Calculated properties

DD-PBE0 predicts that N_O in a-InGaZnO4 (at an O site originally bonded to Ga at 1.92 Å, Zn at 2.00 Å, Ga at 2.11 Å, In at 2.25 Å) (remark: a learned potential made the glass; not checked against measurements, and a related check on crystals missed; one site in one model) has an Ec − ε(+/-) of 1.42 eV and an ε(+/-) − Ev of 1.94 eV. HISS predicts that N on O's site in amorphous In-Ga-Zn oxide (In:Ga:Zn = 1:2:1) (at an O site originally bonded to Ga at 1.85 Å, Zn at 1.94 Å, In at 2.27 Å) (remark: a learned potential made the glass; not checked against measurements, and a related check on crystals missed; one site in one model) has an Ec − ε(+/-) of 1.50 eV and an ε(+/-) − Ev of 2.21 eV.